Simulation summary

Ag2Cd2Ga2TeSe5 [P1, triclinic] by DFT (r2SCAN) => energy of mixing from AgCdGaTe3 and AgCdGaSe3 in the Cc structure -1.889 meV/atom